Computed values

formula; space group; system; functional; result
WNi₂Al; P4/mmm; -; r²SCAN; "mean density of states in a window of roughly ±0.2 eV centred on EF 0.870 states/eV per atom; mean carrier speed at the Fermi energy 3.598 10⁵ m/s; Drude plasma energy ħω_p averaged over directions 5.927 eV; ab-plane unscreened plasma frequency 6.394 eV; ħω_p,c 4.861 eV; orientation-averaged ρλ product 6.665 10⁻¹⁶ Ω m²"
gamma′-Pt₃Al; -; +1.6% biaxial strain in (110), no Poisson relaxation; PBEsol; "mean density of states in a window of roughly ±0.2 eV centred on EF 0.690 states/eV per atom; mean carrier speed at the Fermi energy 3.773 10⁵ m/s; ΔE vs. the undeformed cell 12.93 meV atom⁻¹; mean in-plane stress (negative in compression) 8.491 GPa"
Al₂SbAs; P4/mmm; +1.2% [110] uniaxial strain; r²SCAN; "mean density of states in a window of roughly ±0.2 eV centred on EF 0.495 states/eV per atom; mean carrier speed at the Fermi energy 6.070 10⁵ m/s; ΔE vs. the undeformed cell 0.827 meV atom⁻¹; uniaxial stress σ (positive in tension) 1.292 GPa"
MgRh₅; P6̄2m; (0001) in-plane biaxial strain of +2%; LDA (VWN); mean density of states in a window of roughly ±0.2 eV centred on EF 1.263 states/eV per atom